Task: estimate the PBE result for Ge3C (P3m1).
Answer: density of states within about 0.2 eV of the Fermi energy 0.193 states/eV per atom and Fermi velocity averaged over the Fermi surface 4.706 10⁵ m/s

Task: estimate the PBE result for the ordered Ga0.5Al0.5P(11-20) surface (R3m) (3.9-Å-thick slab).
Answer: ionization potential 5.82 eV